TiMnCo in Imma, No. 74, (211) face by r²SCAN → surface energy 2.40 J/m2
Ba4Zn4Ge19 in R3, No. 146 by r²SCAN → formation energy -0.32 eV/atom
Ba7Bi2O12 in R32, No. 155, (01-12) face by r2SCAN+rVV10 → surface energy 0.93 J/m2
Ba3Pd2 in R-3, No. 148 by r²SCAN → volume 35.8 Å³/atom
L10 CuAu in P4/mmm, (100) surface by r²SCAN → work function 4.66 eV
TeF6 in R-3, (10-17) surface by r2SCAN+rVV10 → surface energy 0.12 J/m2
α-aluminum oxide by r2SCAN+U → formation energy -3.40 eV/atom [observed: formation enthalpy -1675.7 kJ/mol (corundum, single crystal, 298.15 K, combustion calorimetry)]
Hf7WC8 in Fm-3m, No. 225 by r²SCAN → shear modulus 210 GPa, Young's modulus 498 GPa
NaTi3Ru3AlBi in I-4m2, No. 119 by r²SCAN → volume 18.0 Å³/atom
Sc7In3S12 in P-1 by r2SCAN+rVV10 → formation energy -1.83 eV/atom
MgPt3Al4 in R-3m, No. 166, (10-14) face by r²SCAN → work function 4.04 eV
In8Ga24BiP31 in P1, No. 1 by r2SCANh → volume 21.7 Å³/atom
Ac2AsSe in R-3m, No. 166 by r²SCAN → volume 32.5 Å³/atom
Al19VTe10S20 in P1, No. 1 by r2SCAN+rVV10 → bulk modulus 32 GPa
YSiTe3 in P-31m, No. 162 by r²SCAN → electronic permittivity by r2SCAN 8.99
Sn3Ta4O16 in I-43m, No. 217 by HSE → calculated least direct gap 5.01 eV, density 6.87 g/cm³, energy above competing phases 156 meV/atom